{"compound": "Cd2SeS", "space_group": "P3m1", "system": "1 + 1 superlattice", "method": "HSE06", "bulk elastic modulus [GPa]": 55}